NaYBe2F8 (I-4); HSE06; formation energy per atom -3.63 eV per atom
ZrSe₂S (P2₁/m); r2SCAN; formation energy per atom -1.28 eV per atom
beta-copper(I) tetraiodomercurate(II) (I4̄2m); r2SCAN; formation energy per atom -0.28 eV per atom
zinc-blende cadmium telluride; r2SCAN+D4; formation energy per atom -0.55 eV per atom; vs experiment: formation enthalpy = -92 kJ/mol (298 K)
AgScP₂Se₆ (P3̄1c); r2SCAN+D4; formation energy per atom -0.64 eV per atom
Ti₂MoRu (Fm3̄m); r2SCAN; formation energy per atom -0.41 eV per atom
RbNaHfTe₃ (C2/c); r2SCAN+rVV10; formation energy per atom -1.09 eV per atom
NpCoC₂ (Amm2); r2SCAN; formation energy per atom -0.23 eV per atom